First-principles data

Formula	System	Functional	Remark	Result
hydroxylated bixbyite In2O3(111), with 3.4 bridging OH per nm²	C atom (in C5H7O2; bonded to H and 2 C) of reacted acetylacetone (enol) (split into C5H7O2 (on In) and H (on O)), coverage 0.56 per nm²	HSE06 ΔSCF on r2SCAN+rVV10 geometries	other products may be lower	E_B(C 1s) (adsorbate-free surface E_vac = 0, calibrated to one experimental line) 288.68 eV
distorted, bare (100) slab of cubic TaN	C atom (bonded to 3 H and C; one of 6 alike) of intact adsorbed W(NtBu)2(NMe2)2, surface concentration Γ = 0.65 nm⁻²	RPBE ΔSCF on r2SCAN+rVV10 geometries	its lab check passed, but had no case like this; the thin slab distorts; the surface is metastable, as it has a lower form; the slab is probably too thin, so it may be 0.4 eV off; at best metastable, as a reacted form is lower; a bond of the surface opens; the hole is probably overscreened in this small cell; a charge-transfer final state, so the main line may lie higher	BE(C 1s) relative to the Fermi edge with single-line experimental calibration 285.85 eV
pristine (10-10) facet of β-phase Si3N4	C atom (bonded to 3 H and Si; C-Si 1.87 Å) of intact adsorbed SiMe3(NMe2), surface concentration Γ = 0.76 nm⁻²	r2SCAN ΔSCF on r2SCAN+rVV10 geometries	its lab check passed, but had no case like this; a bond of the surface opens	E_B(C 1s) (adsorbate-free surface E_vac = 0, calibrated to one experimental line) 290.85 eV
surface-hydroxylated m-HfO2(-111) (2.3 OH_t and 2.3 OH_br per nm²)	C atom (bonded to 4 C; one of 2 alike) of intact adsorbed 2,2,6,6-tetramethyl-3,5-heptanedione (enol), surface concentration Γ = 0.57 nm⁻²	PBEsol ΔSCF on r2SCAN+rVV10 geometries	its lab check passed, but had no case like this; at best metastable, as a reacted form is lower	E_B(C 1s) (adsorbate-free surface E_vac = 0, calibrated to one experimental line) 290.91 eV
bare AlN (10-10) substrate	C atom (bonded to 2 F and 2 C; one of 4 alike) of intact adsorbed octafluorocyclobutane, surface concentration Γ = 1.08 nm⁻²	r2SCAN ΔSCF on r2SCAN+rVV10 geometries	its lab check passed, but had no case like this; less sure, as electrons probably drifted into a level that the hole pulls down	E_B(C 1s) (adsorbate-free surface E_vac = 0, calibrated to one experimental line) 296.40 eV
bare GaAs (110) substrate	C atom (bonded to H, 2 C and Zr; one of 5 alike) of intact adsorbed ZrCp(NMe2)3, surface concentration Γ = 0.74 nm⁻²	PBEsol ΔSCF on r2SCAN+rVV10 geometries	its lab check passed, but had no case like this	E_B(C 1s) (adsorbate-free surface E_vac = 0, calibrated to one experimental line) 289.74 eV
adsorbate-free Mo (110) facet	C atom (bonded to 3 H and O; one of 3 alike) of intact adsorbed Si(nPr)(OMe)3, surface concentration Γ = 0.65 nm⁻²	PBEsol ΔSCF on r2SCAN+rVV10 geometries	its lab check passed, but had no case like this; at best metastable, as a reacted form is lower	BE(C 1s) relative to the Fermi edge with single-line experimental calibration 286.59 eV
bare Rh(111)	C atom (in CH3; bonded to 3 H, and to Rh of the surface) of the adsorbed product of the step SiMe3* → SiMe2* + Me* (earlier: SiMe3(NMe2) dissociates at its bond to NMe2), coverage 1.01 per nm²	r2SCAN ΔSCF on r2SCAN+rVV10 geometries	its lab check passed, but had no case like this; the product may have lower forms	BE(C 1s) relative to the Fermi edge with single-line experimental calibration 282.84 eV
OH-terminated m-ZrO2(-111) (4.5 bridging OH nm⁻²)	C atom (in C12H10Co2O6; bonded to H, C and 2 Co) of reacted dicobalt hexacarbonyl tert-butylacetylene (rearranged), surface concentration Γ = 0.75 nm⁻²	r2SCAN ΔSCF on r2SCAN+rVV10 geometries	its lab check passed, but had no case like this; other products may be lower	E_B(C 1s) (adsorbate-free surface E_vac = 0, calibrated to one experimental line) 289.56 eV
bare Al(111)	C atom (in C5H7O2; bonded to H and 2 C) of the adsorbed product of the step Cu(acac)2 → Cu(acac)* + acac*, coverage 0.91 per nm²	r2SCAN ΔSCF on r2SCAN+rVV10 geometries	its lab check passed, but had no case like this; the product may have lower forms	BE(C 1s) relative to the Fermi edge with single-line experimental calibration 284.38 eV
bare In0.5Ga0.5As (110) substrate	C atom (bonded to H and 2 C; one of 5 alike) of intact adsorbed aniline, surface concentration Γ = 0.69 nm⁻²	PBEsol ΔSCF on r2SCAN+rVV10 geometries	its lab check passed, but had no case like this; the alloy is an ordered stand-in	E_B(C 1s) (adsorbate-free surface E_vac = 0, calibrated to one experimental line) 289.70 eV
H-covered Ru(0001) (θ = 1 ML, fcc sites)	C atom (in C12H33HfN4, which has no bond to the surface; bonded to 3 H and N; C-N 1.46 Å) of reacted Hf(NEtMe)4 (turned into C12H33HfN4 (with H from the slab, with no bond to the surface)), surface concentration Γ = 0.63 nm⁻²	PBEsol ΔSCF on r2SCAN+rVV10 geometries	its lab check passed, but had no case like this; other products may be lower; the hole is probably overscreened in this small cell	BE(C 1s) relative to the Fermi edge with single-line experimental calibration 285.77 eV
bare W(110)	C atom (bonded to 3 H and C; 4.2 Å above the adsorbate-free surface's top heavy atom) of intact adsorbed ZnEt2, coverage 0.88 per nm²	r2SCAN ΔSCF on r2SCAN+rVV10 geometries	its lab check passed, but had no case like this; at best metastable, as a reacted form is lower; a charge-transfer final state, so the main line may lie higher	BE(C 1s) relative to the Fermi edge with single-line experimental calibration 284.30 eV
bare C54-TiSi2(001)	C atom (bonded to H and 2 C, and to Ti of the surface) of intact adsorbed RuCp2, coverage 0.64 per nm²	PBEsol ΔSCF on r2SCAN+rVV10 geometries	its lab check passed, but had no case like this; the thin slab distorts; the surface is metastable, as it has a lower form; partly dissociated, with a bond stretched by over 18%; a bond of the surface opens	BE(C 1s) relative to the Fermi edge with single-line experimental calibration 283.79 eV
clean (0001) surface of hexagonal La2O3	C atom (bonded to O and Mo, and to O of the surface) of intact adsorbed Mo(CO)6, surface concentration Γ = 0.83 nm⁻²	r2SCAN ΔSCF on r2SCAN+rVV10 geometries	its lab check passed, but had no case like this; a bond of the surface opens; a little less sure, as it converged slowly	E_B(C 1s) (adsorbate-free surface E_vac = 0, calibrated to one experimental line) 291.28 eV
bare NiSi (010) substrate (Pnma axes, b < a, c)	C atom (bonded to 3 H and N; one of 4 alike) of intact adsorbed Hf(NEtMe)4, surface concentration Γ = 0.44 nm⁻²	r2SCAN ΔSCF on r2SCAN+rVV10 geometries	its lab check passed, but had no case like this; the thin slab distorts; the surface is metastable, as it has a lower form; a charge-transfer final state, so the main line may lie higher	BE(C 1s) relative to the Fermi edge with single-line experimental calibration 286.36 eV
(0001)-oriented wurtzite-phase ZnO, surface-hydroxylated to 5.6 bridging OH groups/nm²	C atom (in C10H14InO4; bonded to 3 H and C; one of 4 alike) of the adsorbed product of the step O-H* + In(acac)3 → O-In(acac)2* + Hacac, surface concentration Γ = 0.92 nm⁻²	r2SCAN ΔSCF on r2SCAN+rVV10 geometries	its lab check passed, but had no case like this; the slab has an unscreened polarization field; the slab's own field lowers the top's lines by roughly 0.2 eV against the substrate's; the product may have lower forms	E_B(C 1s) (adsorbate-free surface E_vac = 0, calibrated to one experimental line) 289.05 eV
bare InAs (110) substrate	C atom (in C2H5; bonded to 3 H and C) of the adsorbed product of the step ZnEt2 → ZnEt* + Et*, surface concentration Γ = 0.64 nm⁻²	PBEsol ΔSCF on r2SCAN+rVV10 geometries	its lab check passed, but had no case like this; the product may have lower forms	E_B(C 1s) (adsorbate-free surface E_vac = 0, calibrated to one experimental line) 289.06 eV
bare (101) surface of anatase TiO2	C atom (bonded to N and 2 C; C-N 1.35 Å, C-C 1.40 to 1.41 Å) of intact adsorbed benzotriazole, surface concentration Γ = 0.86 nm⁻²	r2SCAN ΔSCF on r2SCAN+rVV10 geometries	its lab check passed, but had no case like this	E_B(C 1s) (adsorbate-free surface E_vac = 0, calibrated to one experimental line) 291.49 eV
SiO2(101) (α-cristobalite, OSiMe3: 2.4 nm⁻², OH: 2.4 nm⁻²)	C atom (in a molecule with no bond to the surface; bonded to H, C and N; 0.2 Å above the adsorbate-free surface's top heavy atom) of intact adsorbed imidazole, surface concentration Γ = 0.61 nm⁻²	r2SCAN ΔSCF on r2SCAN+rVV10 geometries	its lab check passed, but had no case like this; one of several forms of this termination	E_B(C 1s) (adsorbate-free surface E_vac = 0, calibrated to one experimental line) 290.40 eV
p(2×2) asymmetric-dimer reconstruction of clean Si(100)	C atom (in C5H5; bonded to H and 2 C; C-C 1.42 Å) of the adsorbed product of the step MgCp2 → Mg(C5H5)* + C5H5*, surface concentration Γ = 0.85 nm⁻²	HSE06 ΔSCF on r2SCAN+rVV10 geometries	its lab check passed, but had no case like this; the product may have lower forms; less sure, as electrons probably drifted into a level that the hole pulls down	E_B(C 1s) (adsorbate-free surface E_vac = 0, calibrated to one experimental line) 289.59 eV
bare Ta(110)	C atom (in C6H18N3Ti; bonded to 3 H and N; C-N 1.47 Å; one of 5 alike) of the adsorbed product of the step Ti(NMe2)4 → Ti(NMe2)3* + NMe2*, coverage 0.81 per nm²	PBEsol ΔSCF on r2SCAN+rVV10 geometries	its lab check passed, but had no case like this; the product may have lower forms	BE(C 1s) relative to the Fermi edge with single-line experimental calibration 285.54 eV
adsorbate-free (111) surface of CoSi2 with Si/Co/Si as its top three atomic layers	C atom (bonded to 3 H and N; C-N 1.49 Å; one of 5 alike) of intact adsorbed Al(NMe2)3, surface concentration Γ = 0.91 nm⁻²	RPBE ΔSCF on r2SCAN+rVV10 geometries	its lab check passed, but had no case like this	BE(C 1s) relative to the Fermi edge with single-line experimental calibration 285.45 eV
adsorbate-free Cu (111) facet	C atom (bonded to 4 C; one of 2 alike) of intact adsorbed 2,2,6,6-tetramethyl-3,5-heptanedione (enol), surface concentration Γ = 0.67 nm⁻²	r2SCAN ΔSCF on r2SCAN+rVV10 geometries	its lab check passed, but had no case like this	BE(C 1s) relative to the Fermi edge with single-line experimental calibration 285.49 eV
bare InP (110) substrate	C atom (in C6H18N3Sn; bonded to 3 H and N; C-N 1.48 Å; one of 2 alike) of reacted Sn(NMe2)4 (split into C6H18N3Sn (on In) and C2H6N (on P)), surface concentration Γ = 0.68 nm⁻²	PBEsol ΔSCF on r2SCAN+rVV10 geometries	its lab check passed, but had no case like this; other products may be lower	E_B(C 1s) (adsorbate-free surface E_vac = 0, calibrated to one experimental line) 290.26 eV
bare 4H-SiC(11-20)	C atom (bonded to 3 H and O) of intact adsorbed MeOH, coverage 0.93 per nm²	r2SCAN ΔSCF on r2SCAN+rVV10 geometries	at best metastable, as a reacted form is lower; less sure, as electrons probably drifted into a level that the hole pulls down	E_B(C 1s) (adsorbate-free surface E_vac = 0, calibrated to one experimental line) 292.20 eV; C 1s binding energy shift relative to the substrate peak 4.39 eV; C 1s final-state shift vs. the substrate line 1.90 eV
amorphous Al2O3 with 7.2 OH per nm²	C atom (bonded to 3 H and C) of intact adsorbed EtNH2, coverage 0.90 per nm²	r2SCAN ΔSCF on r2SCAN+rVV10 geometries	one small patch, and a learned potential made the glass; the surface is metastable, as it has a lower form	E_B(C 1s) (adsorbate-free surface E_vac = 0, calibrated to one experimental line) 291.05 eV
adsorbate-free Pd (111) facet	C atom (bonded to 3 C, and to Pd of the surface) of intact adsorbed Ru(EtCp)2, surface concentration Γ = 0.95 nm⁻²	RPBE ΔSCF on r2SCAN+rVV10 geometries	its lab check passed, but had no case like this; partly dissociated, with a bond stretched by over 18%	BE(C 1s) relative to the Fermi edge with single-line experimental calibration 284.03 eV
bare Ir(111)	C atom (in C6H18N3Ti; bonded to 3 H and N; one of 6 alike) of the adsorbed product of the step Ti(NMe2)4 → Ti(NMe2)3* + NMe2*, coverage 0.98 per nm²	PBEsol ΔSCF on r2SCAN+rVV10 geometries	its lab check passed, but had no case like this; the product may have lower forms	BE(C 1s) relative to the Fermi edge with single-line experimental calibration 285.22 eV
bare MgO(100)	C atom (bonded to 3 H and C; one of 8 alike) of intact adsorbed Ti(OiPr)4, coverage 0.57 per nm²	HSE06 ΔSCF on r2SCAN+rVV10 geometries	its lab check passed, but had no case like this	E_B(C 1s) (adsorbate-free surface E_vac = 0, calibrated to one experimental line) 289.43 eV
OH-terminated β-Ga2O3(010) with 5.8 terminal and 5.8 bridging hydroxyls per nm²	C atom (in CH3O; bonded to 3 H and O) of the adsorbed product of the step OH* + MeOH → OMe* + H2O, surface concentration Γ = 0.73 nm⁻²	HSE06 ΔSCF on r2SCAN+rVV10 geometries	its lab check passed, but had no case like this; the product may have lower forms	E_B(C 1s) (adsorbate-free surface E_vac = 0, calibrated to one experimental line) 290.97 eV
p(2×2) asymmetric-dimer reconstruction of clean Ge(100)	C atom (bonded to 3 H and O) of intact adsorbed SiMe3(OMe), surface concentration Γ = 0.78 nm⁻²	r2SCAN ΔSCF on r2SCAN+rVV10 geometries	its lab check passed, but had no case like this	E_B(C 1s) (adsorbate-free surface E_vac = 0, calibrated to one experimental line) 291.52 eV